DFT-PBE run on GeO₄Sn [I4̄m2] finished: lattice constant a = 3.921 Å, c lattice constant = 9.817 Å, density ρ = 5.619 g/cm^3, average nearest-neighbour interatomic distance = 1.946 Å, smallest first-neighbour distance of germanium = 1.883 Å, maximum first-shell bond length around germanium = 1.992 Å
DFT-PBE run on HfO₆Zr₂ [I4/mmm] finished: lattice constant a = 3.608 Å, c lattice constant = 15.31 Å, density ρ = 7.614 g/cm^3, average nearest-neighbour interatomic distance = 2.207 Å